compound; case; functional; remark; result
bare TiN(100); C atom (bonded to 2 H and 2 C) of intact adsorbed EtCOOH, coverage 0.86 per nm²; r2SCAN+rVV10; at best metastable, as a reacted form is lower; "d(C–H) 1.09 Å; smallest bonded C–C distance 1.50 Å; upper end of the C–C bond-length range 1.52 Å; z − z(top heavy atom of the adsorbate-free surface) 4.4 Å"
HfO2(-111) (monoclinic, clean surface); C atom (bonded to H, 2 C and Ru, and to Hf of the surface) of intact adsorbed Ru(EtCp)2, coverage 0.76 × 10¹⁴ cm⁻²; r2SCAN+rVV10; -; "d(C–H) 1.09 Å; smallest bonded C–C distance 1.44 Å; upper end of the C–C bond-length range 1.45 Å; d(C–Ru) 2.14 Å; C–Hf(surf) bond length 2.91 Å; z − z(top heavy atom of the adsorbate-free surface) 1.4 Å"